Calculated properties

r2SCAN+rVV10 predicts that EtI adsorbed on α-cristobalite SiO2(101) with 2.4 OSiMe3 and 2.4 OH per nm² (adsorbed as the whole molecule, 0.61 per square nanometre) (remark: not checked against measurements; one of several forms of this termination) has an adsorbate binding energy Eb (more negative = stronger binding) of -0.44 eV.

optB88-vdW//rev-vdW-DF2 predicts that SiH3OCH(CH2N(CH3)2)(CH3) on Ni(111) (remark: the same calculation in rev-vdW-DF2 missed its lab check) has an adsorption energy ΔE_ads (exothermic negative) of -0.93 eV and a formation energy with gas-phase CH4, NH3, H2O, SiH4 and H2 molecules as reference of 2.80 eV.

rev-vdW-DF2 gives benzotriazole adsorbed on bare NiAl(110) (adsorbed as the whole molecule, 1.08 per square nanometre) (remark: the same calculation in r2SCAN+rVV10 missed its lab check) an adsorbate binding energy Eb (more negative = stronger binding) of -1.03 eV.

ωB97M-V//r2SCAN+rVV10 predicts that atomic O adsorbed on Ge(100)-(2×1), with one Cl on each dimer atom (surface coverage 0.78 /nm²) (remark: not checked against measurements; a bond of the surface opens) has an adsorbate binding energy Eb (more negative = stronger binding) of -5.47 eV and an adsorption energy relative to ½ O2 of -2.80 eV.

RPBE-D3//r2SCAN+rVV10 predicts that SiMe3Cl adsorbed on a free sheet of graphene (adsorbed as the whole molecule, 0.77 per square nanometre) (remark: not checked against measurements) has an adsorbate binding energy Eb (more negative = stronger binding) of -0.37 eV.

r2SCAN+rVV10 predicts that Hf(OiPr)4 adsorbed on hydroxylated anatase TiO2(001), with 4.7 terminal OH per nm² (adsorbed as the whole molecule, 0.39 per square nanometre) (remark: not checked against measurements; distant slab atoms move, so it may depend on the cell's size; the real surface's reconstruction is left out; counts from the monomer, though the vapour can be largely dimers) has an adsorbate binding energy Eb (more negative = stronger binding) of -2.94 eV.

vdW-DF2 gives NO adsorbed on bare Ru(0001) (coverage 0.99 per nm², intact) (remark: the same calculation in r2SCAN+rVV10 missed its lab check) an adsorbate binding energy Eb (more negative = stronger binding) of -2.25 eV.

ωB97M-V//r2SCAN+rVV10 gives AlF3 adsorbed on the hydroxylated α-Al2O3 (0001) surface (15.3 bridging OH nm⁻²) (adsorbed as the whole molecule, 0.73 per square nanometre) (remark: not checked against measurements; counts from the monomer, though the vapour can be largely dimers) an adsorbate binding energy Eb (more negative = stronger binding) of -2.80 eV.

rev-vdW-DF2 predicts that adsorbed CH3CH2CH3 on Mo(110) (remark: this method missed its lab check) has an adsorption energy ΔE_ads (exothermic negative) of -0.37 eV and an energy of formation from CH4(g) and H2(g) of 0.96 eV.

HSE06-D3//r2SCAN+rVV10 predicts that CoCp2 adsorbed on Si(100)-(2×1), with one H on each dimer atom (adsorbed as the whole molecule, 0.85 per square nanometre) (remark: not checked against measurements; the gap nearly closes, so it's sensitive to the cell and method) has an adsorbate binding energy Eb (more negative = stronger binding) of -0.59 eV.

ωB97M-V//r2SCAN+rVV10 predicts that SiH(NMe2)3 adsorbed on hydroxylated monoclinic HfO2(-111), with 2.3 terminal OH and 2.3 bridging OH per nm² (adsorbed as the whole molecule, 0.76 per square nanometre) (remark: not checked against measurements) has an adsorbate binding energy Eb (more negative = stronger binding) of -1.48 eV.

r2SCAN+rVV10 predicts that neopentane adsorbed on bare Cu(111) (adsorbed as the whole molecule, 1.14 per square nanometre) (remark: this method missed its lab check) has an adsorbate binding energy Eb (more negative = stronger binding) of -0.44 eV.

RPBE//rev-vdW-DF2 predicts that HCl adsorbed on Si/Ti-terminated Ti5Si3(0001) (remark: the same calculation in rev-vdW-DF2 missed its lab check; the program warned about an electronic state) has an adsorption energy ΔE_ads (exothermic negative) of -0.08 eV.

RPA@PBEsol//r2SCAN+rVV10 gives HfCl4 on fluorinated monoclinic ZrO2(-111) with 18.0 F/nm² (adsorbed as the whole molecule, 0.75 per square nanometre) (remark: not checked against measurements; the surface is metastable, as it has a lower form; a bond of the surface opens) an adsorbate binding energy Eb (more negative = stronger binding) of -0.76 eV.

RPBE//rev-vdW-DF2 predicts that CH3F adsorbed on Si-terminated NiSi2(111) (remark: the same calculation in rev-vdW-DF2 missed its lab check) has an adsorption energy ΔE_ads (exothermic negative) of 0.06 eV and a formation energy referenced to gas-phase CH4, HF and H2 of 1.27 eV.

HSE06-D3//r2SCAN+rVV10 gives adsorbed Cl2 on the Si0.5Ge0.5(100)-2×1 surface with singly Cl-terminated dimers (one Cl per dimer atom) (adsorbed as the whole molecule, 0.82 per square nanometre) (remark: not checked against measurements; one random arrangement of the alloy; at best metastable, as a reacted form is lower in r2SCAN+rVV10) an adsorbate binding energy Eb (more negative = stronger binding) of -0.22 eV.